DFT results

| compound | case | functional | net spin on the atom (in its Voronoi cell) [electrons] |
|---|---|---|---|
| m-HfO2 | La-Nb pair (La_Hf–Nb_Hf), charge +1, spin 1/2, about C1 symmetry, nucleus: Hf with 7 O at 2.02 to 2.50 Å, 2.5 Å from the atom with the most spin | r2SCAN on HSE06 geometries | -0.012 |